First-principles data

Crystal & Symmetry & Case & Functional & Remark & κL at 300 K with 1 × 10¹⁷ defects/cm³ [W/(m·K)] & κL at 300 K with 1 × 10¹⁸ defects/cm³ [W/(m·K)] & κL at 300 K with 1 × 10¹⁹ defects/cm³ [W/(m·K)] & Lattice contribution to the thermal conductivity at 300 K with 1 × 10²⁰ defects per cm³ [W/(m·K)] \\
\hline
3C-CSi & #216 & Ni(C), +2 charge state, Ni relaxes to an interstitial-like position next to the vacated site, phonon scattering by free carriers not included & r²SCAN + T-matrix and Boltzmann transport & this method missed its lab check on dopants that give free carriers; the defect's scattering is probably a little low; may not be converged in the phonon mesh & 502 & 477 & 360 & 177 \\